DFT results

## inverse Heusler Fe2CoSi in F-43m, j: 0.3, double counting: fixed, bands: r2scan, kelvin: 600
r2SCAN+DMFT at 600 K with J = 0.3 eV and a fixed double counting results
relative change in ρ at one-tenth of the assumed scattering rate: 30 %
electronic thermal conductivity κ_e in the paramagnetic state at 600 K from DMFT: 12.4 W/(m·K)

## AsSc5Se5 in C2/m, monoclinic
PBEsol results
room-temperature resistivity: 26.0 μΩ-cm

## rock salt CaTe, temperature: 300
Boltzmann equation in r2SCAN results
mean phonon thermal conductivity at 300 K calculated with the r2SCAN functional: 10.03 W/(m·K)
worst-direction phonon thermal conductivity k_ph at 300 K (Boltzmann transport, r2SCAN): 10.03 W/(m·K)
κ_L,max/κ_L,min at 300 K (r2SCAN, BTE): 1.00
average frequency-normalised phonon broadening at 300 K at the r2SCAN level: 1.4 %
r2SCAN BTE coherent share of κ_lat at 300 K: 0.51 %

## CoGe3Ho in I4mm, tetragonal
r²SCAN results
formation energy: -0.46 eV atom⁻¹